Calculations on monoclinic ordered In0.75Ga0.25N(010) in Cm, #8 (thickness t = 8.6 Å) with HSEsol yield a CBM depth below vacuum of 4.64 eV.

Calculations on a neutral molybdenum vacancy defect (Vac_Mo) in hexagonal MoTaS4 in P-6m2, #187 (24-atom host supercell, chemical potentials taken from the elemental phases) with LDA (remark: doubtful: it includes the strain energy of another functional's geometry) yield an E_f of 7.00 eV.

Calculations on a sheet of 2H-WTe2 (3 ML) with optB88-vdW yield a theoretical minimum direct energy gap of 1.031 eV.

Calculations on bismuth on the zirconium site (Bi_Zr) in trigonal HfZrSnS6 in P3m1, #156 (site fraction 1/4) with PBE yield a theoretical widest band gap in the vicinity of the Fermi level of 0.791 eV and a theoretical HOMO-LUMO gap of 0.000 eV.

Calculations on tantalum on the titanium site (Ta_Ti) in trigonal TiPtSe4 in P-3m1, #164 (site fraction 1/4) with PBE yield a density of states N(E) averaged over approximately EF ± 0.4 eV of 0.340 states/eV per atom.

With PBE+D3(BJ), we obtain for BeIBr in Ima2 a mean atomic volume of 30.4 Å3/atom.

Calculations on spinel TiS2(001) (thickness t = 9.8 Å) with PBE yield a theoretical minimum direct energy gap of 0.196 eV.

Calculations on a neutral N vacancy (site 2 of 2) in β-Ge3N4 in P63/m (28-atom cell) with PBE (remark: doubtful: the moment doesn't fit the electron count, so bands are partly filled on this k-mesh) yield a net spin magnetization integrated over the cell of 0.556 Bohr magnetons and a maximum spin magnetic moment on a single atom of 0.126 Bohr magnetons.